Computed values

According to r2SCAN, Y5Ir2Ag2 [Cmce, no. 64] has a Fermi-level DOS projected onto Y 4d orbitals (per eV per Y atom) of 1.05, a Fermi-level DOS projected onto Ir 5d orbitals (per eV per Ir atom) of 0.27 and a Fermi-level DOS projected onto Ag 4d orbitals (per eV per Ag atom) of 0.052.
At the r2SCAN level, TaCo3Ga2 [P-3m1, no. 164] shows a Fermi-level DOS projected onto Ta 5d orbitals (per eV per Ta atom) of 0.37, a Fermi-level DOS projected onto Co 3d orbitals (per eV per Co atom) of 0.22, a Fermi-level DOS projected onto Ga 4s orbitals (per eV per Ga atom) of 0.006 and a Fermi-level DOS projected onto Ga 4p orbitals (per eV per Ga atom) of 0.071.
According to r2SCAN, Sr3Ta4O12 [Im-3, no. 204] has a Fermi-level DOS projected onto Sr 4d orbitals (per eV per Sr atom) of 0.033, a Fermi-level DOS projected onto Ta 5d orbitals (per eV per Ta atom) of 0.74 and a Fermi-level DOS projected onto O 2p orbitals (per eV per O atom) of 0.029.
According to r2SCAN, MgNiIn3 [P21/m, no. 11] has a Fermi-level DOS projected onto Ni 3d orbitals (per eV per Ni atom) of 0.36, a Fermi-level DOS projected onto In 5s orbitals (per eV per In atom) of 0.070 and a Fermi-level DOS projected onto In 5p orbitals (per eV per In atom) of 0.30.
According to r2SCAN, MgNb2Rh2 [P4/mbm, no. 127] has a Fermi-level DOS projected onto Nb 4d orbitals (per eV per Nb atom) of 1.01 and a Fermi-level DOS projected onto Rh 4d orbitals (per eV per Rh atom) of 0.43.
At the r2SCAN level, KTiS2 [R-3m, no. 166] shows a Fermi-level DOS projected onto Ti 3d orbitals (per eV per Ti atom) of 0.97 and a Fermi-level DOS projected onto S 3p orbitals (per eV per S atom) of 0.078.
According to r2SCAN, Ni12PtGa3 [P4/mmm, no. 123] has a Fermi-level DOS projected onto Ni 3d orbitals (per eV per Ni atom) of 0.90, a Fermi-level DOS projected onto Pt 5d orbitals (per eV per Pt atom) of 1.01, a Fermi-level DOS projected onto Ga 4s orbitals (per eV per Ga atom) of 0.054 and a Fermi-level DOS projected onto Ga 4p orbitals (per eV per Ga atom) of 0.15.
According to r2SCAN, CuInCr4S8 [R3m] has a Fermi-level DOS projected onto Cu 3d orbitals (per eV per Cu atom) of 0.40, a Fermi-level DOS projected onto In 5s orbitals (per eV per In atom) of 0.011, a Fermi-level DOS projected onto In 5p orbitals (per eV per In atom) of 0.034, a Fermi-level DOS projected onto Cr 3d orbitals (per eV per Cr atom) of 0.44 and a Fermi-level DOS projected onto S 3p orbitals (per eV per S atom) of 0.24.